[r2SCAN+rVV10] HfNiGe in Pnma: V/N = 15 Å³ per atom
[r2SCAN meta-GGA] VNi₃ in P2₁/m: modulus of rigidity = 101 GPa, Young's modulus E = 265 GPa
[DD-r2SCANH with spin-orbit coupling] kesterite Ag₂CdSnSe₄: calculated VBM–CBM gap = 0.9 eV
[r2SCAN meta-GGA] Lu4Ni3Si3I in P-6m2: bulk modulus K = 81 GPa